Computed values

formula & theory & remark & high-frequency relative permittivity (ε$_∞$) & ε$_{static}$ \\
\hline
Hf–Zr–Ti–O glass (18.7 at.% Hf, 13 at.% Zr, 1.7 at.% Ti and 66.7 at.% O) & r2SCAN+rVV10 & a learned potential made the glass & 4.58 & 22.1 \\